Task: estimate the r²SCAN on r²SCAN+rVV10 geometries result for La in place of Zr paired with a vacancy of O at the 180° domain wall on (010) in polar orthorhombic (Pca21) ZrO2 (with the tetragonal pattern kept and the polar layers in register, charge +1, defect at (0, 0, 0) and (0.25, -0.25, -0.25) of the non-polar parent's cell, 3-fold O site, one defect per 54 Å² of wall, wall moving with oxygen staying in its cation tetrahedron) (remark: not checked against measurements).
Answer: pristine-wall migration barrier for the same area of wall 0.056 eV

Task: estimate the r²SCAN+rVV10 result for a gain peak (mostly the C-H stretch of CH2 bonded to C and two Ru) in the infrared difference spectrum (after less before, reacting groups only, field normal to the surface, 20 cm-1 line width) of the step ZnEt2 → ZnEt* + Et* on ruthenium(0001) carrying a quarter monolayer of oxygen in hcp hollows, (2×2) (A<sub>cell</sub> = 1.0 nm²) (remark: such values missed their lab check in r2SCAN+rVV10; the product may have lower forms).
Answer: harmonic frequency 2769 cm⁻¹